According to HSE06-D3(BJ)//r²SCAN+rVV10, (cyclopentadienyl)tris(dimethylamido)hafnium adsorbed on a full inhibitor layer of 1,3-dimethylimidazol-2-ylidene (bound by IMe + H* → C5H9N2*; 0.7 per nm²) on amorphous SiO$_2$ with 4.1×10¹⁴ OH/cm² (1.45 nm² cell) (remark: not checked against measurements; one patch of a glass that a learned potential made; the slab has a lower form) has a ΔE$_{ads}$ for the molecularly adsorbed state (negative = stable) of -0.67 eV.
According to RPBE//r²SCAN+rVV10, pyridine adsorbed on TiN(111) with a full monolayer of O at the next-layer N lattice sites and 1/3 ML H bonded to O (0.93 nm² cell) (remark: not checked against measurements) has a ΔE$_{ads}$ for the molecularly adsorbed state (negative = stable) of -0.07 eV.
At the HSE06-D3(BJ)//r²SCAN+rVV10 level, (1-ethyl-1,4-cyclohexadiene)(ethylbenzene)ruthenium adsorbed on amorphous WO3 with 4.1 OH per nm² (a model of tungsten's native oxide) (1.46 nm² cell) (remark: not checked against measurements; an electron probably moves on adsorption; crowded by its periodic images; its electronic state is in doubt; may be too low, as electrons probably enter the slab's coarsely sampled conduction band; one patch of a glass that a learned potential made; the adsorbed molecule is an ion) shows a ΔE$_{ads}$ for the molecularly adsorbed state (negative = stable) of -1.17 eV.
At the ωB97M-V//r²SCAN+rVV10 level, bis(2,4-dimethylpentadienyl)ruthenium adsorbed on amorphous HfO$_2$ with 6.7×10¹⁴ OH/cm² (1.19 nm² cell) (remark: not checked against measurements; one patch of a glass that a learned potential made) shows a ΔE$_{ads}$ for the molecularly adsorbed state (negative = stable) of -1.64 eV.
According to ωB97M-V//r²SCAN+rVV10, MoO2Cl2 adsorbed on a full inhibitor layer of ethanol (bound by EtOH + OH* → C2H5O* + H2O; 5.4 per nm²) on amorphous Al$_2$O$_3$ with 7.2×10¹⁴ OH/cm² (1.11 nm² cell) (remark: not checked against measurements; one patch of a glass that a learned potential made; the slab has a lower form) has a ΔE$_{ads}$ for the molecularly adsorbed state (negative = stable) of -0.99 eV.
At the rev-vdW-DF2//r²SCAN+rVV10 level, WCl5 adsorbed on clean Ru(0001) (1.01 nm² cell) (remark: this method missed its lab check on desorption) shows a ΔE$_{ads}$ for the molecularly adsorbed state (negative = stable) of -4.73 eV.
According to rev-vdW-DF2//r²SCAN+rVV10, RuO4 adsorbed on a full inhibitor layer of CF3COOH (bound by CF3COOH + NH2* → C2O2F3* + NH3; 3.4 per nm²), less one molecule per cell, on amorphous Si$_3$N$_4$ film surface with NH$_2$ and NH site densities of 4.3 and 4.3 nm⁻², respectively (1.16 nm² cell) (remark: not checked against measurements; one patch of a glass that a learned potential made; the slab has a lower form) has a ΔE$_{ads}$ for the molecularly adsorbed state (negative = stable) of -0.46 eV.
At the rev-vdW-DF2//r²SCAN+rVV10 level, dimethylbis(methylcyclopentadienyl)hafnium adsorbed on a full inhibitor layer of aniline (bound by aniline → C6H6N* + ½ H2; 2.0 per nm²), less one molecule per cell, on bare W(110) (1.48 nm² cell) (remark: not checked against measurements) shows a ΔE$_{ads}$ for the molecularly adsorbed state (negative = stable) of -0.97 eV.